Simulation summary

reaction MoH2Cp2* → MoH2(cyclo[CCHCHCHCH])(Cp)* + H* on Mo(110) precovered with 4.6 NH per nm², surface cell area 1.75 nm² by optB88-vdW//rev-vdW-DF2 (remark: the same calculation in rev-vdW-DF2 missed its lab check on clean surfaces' barriers) -> energy barrier for the surface reaction from the adsorbed initial state 1.19 eV, apparent activation energy relative to the gas-phase reactant -2.50 eV